With r2SCAN with HSE06 band edges + a polaron self-interaction correction, we obtain for In on Y's site in YAG (Y3Al5O12) (Ia-3d) (remark: such peaks were too low in GaN) an emission peak energy for radiative electron capture in charge state +1 of 3.82 eV.
Calculations on Ti<sub>C</sub> in diamond (C) with r2SCAN with HSE06 band edges (remark: such peaks were too low in GaN; this method missed its lab check on levels) yield a peak emission energy E<sub>em</sub> for hole capture at charge -1 (if radiative) of 4.07 eV.
Calculations on Zn<sub>Mo</sub> in 3R-MoS<sub>2</sub> with r2SCAN+rVV10 with HSE06 band edges (remark: such peaks were too low in GaN) yield a peak emission energy E<sub>em</sub> for hole capture at charge -2 (if radiative) of 0.92 eV.
Calculations on interstitial Ru in GeSi3 (P-4m2) (an ordered alloy) with r2SCAN with HSE06 band edges (remark: a lower state may be missing; such peaks were too low in GaN; this method missed its lab check on levels) yield an emission peak energy for radiative electron capture in charge state +1 of 0.67 eV.
With r2SCAN with HSE06 band edges, we obtain for B<sub>O</sub> in α-Al<sub>2</sub>O<sub>3</sub> (remark: a charge may not be stable; such peaks were too low in GaN) a peak emission energy E<sub>em</sub> for hole capture at charge +1 (if radiative) of 2.97 eV.
Calculations on Sr<sub>C</sub> in 4H-SiC (at the 2a Wyckoff position with 4 Si nearest neighbours, average distance 1.89 Å) with r2SCAN with HSE06 band edges (remark: a lower state may be missing; an unsure finite-size correction; such peaks were too low in GaN) yield a peak emission energy E<sub>em</sub> for hole capture at charge +2 (if radiative) of 1.34 eV.
With r2SCAN with HSE06 band edges, we obtain for Ge<sub>Ta</sub> in ferroelectric TaLiO<sub>3</sub> (#161) (remark: a charge may not be stable; such peaks were too low in GaN; this method missed its lab check on levels) an emission peak energy for radiative electron capture in charge state 0 of 3.26 eV.
With r2SCAN+rVV10 with HSE06 band edges, we obtain for C<sub>S</sub> in CdI2-type HfS<sub>2</sub> (remark: such peaks were too low in GaN) an emission peak energy for radiative electron capture in charge state +1 of 0.58 eV.
Calculations on Ba<sub>In</sub> in ZnInGaO<sub>4</sub> (zinc indium gallium oxide) (#160) with r2SCAN with HSE06 band edges (remark: such peaks were too low in GaN; this method missed its lab check on levels) yield an emission peak energy for radiative electron capture in charge state 0 of 1.53 eV.
Calculations on Pd<sub>i</sub> in bixbyite Y<sub>2</sub>O<sub>3</sub> with r2SCAN with HSE06 band edges (remark: a lower state may be missing; such peaks were too low in GaN) yield a peak emission energy E<sub>em</sub> for hole capture at charge 0 (if radiative) of 1.13 eV.
With r2SCAN with HSE06 band edges + a polaron self-interaction correction, we obtain for Hf<sub>Ga</sub> in ordered Ga<sub>0.125</sub>Al<sub>0.875</sub>N (#8) (atomically ordered alloy) (remark: such peaks were too low in GaN; this method missed its lab check on levels) a peak emission energy E<sub>em</sub> for hole capture at charge 0 (if radiative) of 3.86 eV.
With r2SCAN+rVV10 with HSE06 band edges, we obtain for Ca on W's site in 2H-WSe2 (P63/mmc) (remark: such peaks were too low in GaN) a peak emission energy E<sub>em</sub> for hole capture at charge -2 (if radiative) of 1.01 eV.